First-principles data

With r²SCAN, we obtain for GdAu (Cmcm, no. 63) a field gradient Vzz (Au) of 19.0 ×10²¹ V/m² and a field gradient's asymmetry (Au) of 0.15.

Calculations on GaCrV₃Se₈ (R3m, no. 160) with r2SCAN+SOC yield an orbital moments (spins along c, Cr) of -0.004 μB and an orbital moments (spins along a, Cr) of -0.004 μB.

With HSE06+SOC, we obtain for holes in BaSi2O5 (C2/c) (remark: The holes are so heavy that they may hop rather than move in bands, which the calculation assumes) a highest power factor over relaxation time (300 K) of 2.9 ×10¹⁰ W/(m K² s) and a highest power factor over relaxation time (600 K) of 4.6 ×10¹⁰ W/(m K² s).

With r²SCAN, we obtain for iridium-193 Mössbauer spectra of Ir₂AgZn₃ (Cmmm, no. 65) a quadrupole splitting (Ir) of -0.87 mm/s, a field gradient Vzz (Ir) of -5.62 ×10²¹ V/m² and a field gradient's asymmetry (Ir) of 0.12.